Computed values

* baddeleyite (ZrO2), Zr-site Mo, charge +1, spin 1/2, about C1 symmetry, nucleus: Mo with 7 O at 1.88 to 2.31 Å, part of the defect and with the most spin: r2SCAN on HSE06 geometries (remark: transition-metal guests' couplings missed their lab check; the orbital term is left out, and may be large) ⁹⁵Mo Fermi-contact hyperfine constant 79.9 MHz, anisotropic ⁹⁵Mo hyperfine constant b (A∥ = a + 2b) -32.2 MHz